formula & space group & case & theory & remark & zero-phonon energy for electron capture at a centre of charge +2 [eV] & Franck–Condon shift for electron capture at charge +2 [eV] & vertical emission energy for radiative electron capture by the +2 state [eV] & emission linewidth at 300 K for electron capture by the +2 charge state [eV] \\
\hline
2H-tungsten(IV) sulfide & P6_3/mmc, No. 194 & interstitial Co atom (Co_i) & DD-RSH-CAM & a lower state may be missing; this method missed its lab check on levels & 1.16 & 0.08 & 1.08 & 0.15 \\